Calculations on Cd₄TeSe₂S (#121) with r2SCAN+rVV10 yield a density of 5.51 g/cm³, an energy above competing phases of 11 meV/atom and a cohesive energy of 2.70 eV/atom.